DFT results

formula, symmetry, case, theory, unit-cell parameter a [Å], unit-cell edge length b [Å], length of lattice vector c [Å], mass per unit volume [g cm⁻³], ⟨dNN⟩ [Å], d_min(Ge–first shell) [Å]
Pt2GeSi, Pmc21, -4.5% uniaxial strain along [010], PBE, 3.777, 5.824, 5.804, 12.77, 2.444, 2.514